When IrBa₂O₄ (No. 139) (-2% biaxial strain in the (001) plane) is calculated with DFT (PBEsol), the DOS within ~0.2 eV of E_F is 0.484 states/eV per atom, the strain energy is 13.04 meV per atom and the mean biaxial stress (tension positive) is -7.276 GPa.

We ran N12 on Hf₄C₂TeSe (No. 187) and found that its DOS within ~0.2 eV of E_F is 0.191 states/eV per atom.

When Ni₃MnSe₂S₂ (No. 35) is calculated with HSE06 hybrid DFT, the DOS within ~0.2 eV of E_F is 0.306 states/eV per atom.

When NbZr₃CN₃ (No. 123) is calculated with MS-PBEl, the DOS within ~0.2 eV of E_F is 0.353 states/eV per atom.

When AlSbSiS (P3m1) (on the lattice of AlAsSiS) is calculated with rev-vdW-DF2, the DOS within ~0.2 eV of E_F is 0.157 states/eV per atom and the mean Fermi velocity ⟨v_F⟩ is 4.711 10⁵ m/s.

When Ti₄N₅ (No. 12) (on the lattice of Zr4N5) is calculated with DFT (PBEsol), the DOS within ~0.2 eV of E_F is 0.366 states/eV per atom.

We ran r2SCAN meta-GGA on Ru4IrCo (P3m1) (-2.4% uniaxial strain along [11-20], other dimensions held) and found that its DOS within ~0.2 eV of E_F is 0.834 states/eV per atom, its near-E_F spin polarization is 0.94 % and its largest atomic spin magnetic moment is 1.787 Bohr magnetons.

When Cu₅Ni₃ (No. 99) (+2% uniaxial strain along [110], other dimensions held) is calculated with vdW-DF-cx, the DOS within ~0.2 eV of E_F is 0.957 states/eV per atom.

We ran r2SCAN meta-GGA on MnFe2Co4Pt2 (P3m1) (-2% biaxial strain in the (0001) plane) and found that its DOS within ~0.2 eV of E_F is 0.714 states/eV per atom, its near-E_F spin polarization is -56.19 % and its largest atomic spin magnetic moment is 3.239 Bohr magnetons.

When Co3CuAl4 (P2/m) (+1.2% uniaxial strain along [001]) is calculated with LAK, the DOS within ~0.2 eV of E_F is 0.480 states/eV per atom.

When Al₃ReZr₃Si₂ (No. 189) is calculated with M06-SX, the DOS within ~0.2 eV of E_F is 0.343 states/eV per atom.

When MnHfC (No. 189) is calculated with r2SCAN meta-GGA, the DOS within ~0.2 eV of E_F is 0.436 states/eV per atom.